{"compound": "clean (100) facet of MgO", "system": "ordered monolayer of the sulfonic acid C8H18O3S (R-SO3H → RSO3* + H*, R = octyl, H* on a surface anion), 3.25 molecules per nm², 2 per cell", "method": "r2SCAN+rVV10 on rev-vdW-DF2 geometries", "remark": "this kind of calculation missed its lab check; such changes were mostly too negative", "work function shift ΔΦ on coating (vacuum-level step, excluding band bending) [eV]": 0.98}